IrAg3F6 (P21/c)
functional: r²SCAN
bulk elastic modulus: 55 GPa

Co4Cu3O12 (Im-3)
functional: r2SCAN+U
Co local moment: 0.22 μB
O local moment: 0.16 μB